DFT results

Q: What does r²SCAN give for LiF (Fm-3m) (in shear on (110) along [1-10], other stresses relaxed)?
A: The length of the most stretched Li–F bond at 0% shear strain is 1.995 angstrom, the length of the most stretched Li–F bond at 1.4% shear strain is 2.009 angstrom, the length of the most stretched Li–F bond at 3.5% shear strain is 2.032 angstrom, the length of the most stretched Li–F bond at 7% shear strain is 2.074 angstrom and the length of the most stretched Li–F bond at 10.5% shear strain is 2.121 angstrom.